Calculated properties

Crystal; Space group; Theory; Result
GeInLaS4; P2_1, #4; r²SCAN+rVV10; "DOS effective mass md* of the conduction band 1.4 m₀; conduction-band effective DOS at room temperature 4.1e+19 cm^-3; E_CB2 − E_CB1 0.35 eV; hole effective mass mh* 0.80 m₀; density of states effective mass of holes 1.4 m₀; 300 K effective density of valence-band states NV 4.2e+19 cm^-3"
Ba3OSb2; Pbam, #55; r²SCAN+rVV10; "Vzz at the O nucleus -1.39 ×10²¹ V/m²; oxygen electric field gradient (EFG) asymmetry parameter 0.81; unsigned quadrupole coupling constant (QCC) of O 0.862 MHz; highest-frequency O NQR line 0.235 MHz"
LaN3NbZr; P2_1/m, #11; r2SCAN; "unscreened Drude plasma frequency ħω_p 2.62 eV; unscreened plasma energy (minimum over polarisation directions) 1.78 eV; first (lowest) plasmon energy 13.72 eV; solar absorptance at zero transmittance 59 %; visible transmittance T_vis at a film thickness of 10 nm 42 %; hyperbolic window width 0.00 eV"
As2BaPd2; P2_1/m, #11; r2SCAN; bulk resistivity times mean free path along the axis where the product is largest 92.0 ×10⁻¹⁶ Ω m²